DFT results

Cu15Lu16NiO48 in P-1, No. 2; r2SCAN+U; calculated E_gap: 0.5 eV
Na2Te3Zr in C2/m, No. 12; HSE06; calculated E_gap: 1.3 eV